Calculated properties

1. ruthenium metal [P63/mmc], Al_Ru–P_Ru defect pair, 96-site supercell, pair separation 5.00 Å, ideal site separation 5.06 Å, 1 common host neighbor: r2SCAN nearest P–Ru separation 2.55 angstrom, offset Δr(P) from the lattice site 0.05 angstrom